DFT-r2SCAN run on O6Pb2TiZr (Pm, #6), Vac_O^0 (next to 2 Ti), supercell size: 30 atoms, reference: pure elements finished: E_form = 5.0 eV
DFT (LDA) run on monoclinic Bi2Pd, (110) face, 8.2 Å thick film finished: near-Fermi-level density of states (DOS, window half-width ≈ 0.2 eV) = 0.490 states/eV per atom
DFT-PBE run on Hf2S (P63/mmc, #194), P_S, site fraction 1/8 finished: near-Fermi-level density of states (DOS, window half-width ≈ 0.4 eV) = 0.374 states/eV per atom
DFT-PBE run on body-centered cubic Sr finished: near-Fermi-level density of states (DOS, window half-width ≈ 0.4 eV) = 1.352 states/eV per atom, Voigt–Reuss–Hill shear modulus = 6.14 GPa, VRH-averaged elastic modulus E = 15.75 GPa, C11 = 13.94 GPa, C12 = 11.19 GPa, C44 = 14.51 GPa; vs experiment: Sr (fcc, Fm-3m): Young's modulus 15.7 GPa (300 K, annealed); Sr (α (A1), Fm-3m): shear modulus 6.03 GPa (298 K)